TaS2, atomically thin sheet, parallel bilayer, S-on-Ta stacking by PBE => work function 5.1 eV
NbS2, atomically thin sheet by LDA => work function 6.3 eV